Calculated properties

WMoO6 (space group Imma) (-0.5% biaxial strain in the (100) plane) was studied in DFT-LDA, where its V/N equals 13.4 A^3/atom.